Calculated properties

Ga8SbAs7 (space group F-43m) / r2SCAN with independent particles and G0W0's gap, at long wavelengths / independent-particle birefringence Δn in the long-wavelength limit: 0.000 / long-wavelength refractive index (IPA): 3.34
Cu2MgSiSeS3 (space group Cm) / r2SCAN+rVV10 with independent particles and HSE06's gap, at long wavelengths / independent-particle birefringence Δn in the long-wavelength limit: 0.079 / long-wavelength refractive index (IPA): 2.45
HgNa2GeTe4 (space group I-42m, No. 121) / r2SCAN with independent particles and HSE06's gap, at long wavelengths / independent-particle birefringence Δn in the long-wavelength limit: 0.408 / long-wavelength refractive index (IPA): 3.11
Bi4O7 (space group P-1, No. 2) / r2SCAN with independent particles and HSE06's gap, at long wavelengths / independent-particle birefringence Δn in the long-wavelength limit: 0.101 / long-wavelength refractive index (IPA): 2.35
Ba2ZnWO6 (space group Fm-3m) / r2SCAN with independent particles and HSE06's gap, at long wavelengths / independent-particle birefringence Δn in the long-wavelength limit: 0.000 / long-wavelength refractive index (IPA): 2.13
Sb2Se3 (space group Pnma, No. 62) / r2SCAN with independent particles and HSE06's gap, at long wavelengths / independent-particle birefringence Δn in the long-wavelength limit: 0.667 / long-wavelength refractive index (IPA): 4.18; vs experiment: refractive index = 4.05 (at 1550 nm, crystalline state, ellipsometry)
MoOBr3 (space group P21/c, No. 14) / r2SCAN+U+rVV10 with independent particles and r2SCAN+U+rVV10's gap, at long wavelengths / independent-particle birefringence Δn in the long-wavelength limit: 0.191 / long-wavelength refractive index (IPA): 2.53
ZnCu2SiTe3S (space group Cm, No. 8) / r2SCAN with independent particles and HSE06's gap, at long wavelengths / independent-particle birefringence Δn in the long-wavelength limit: 0.160 / long-wavelength refractive index (IPA): 3.01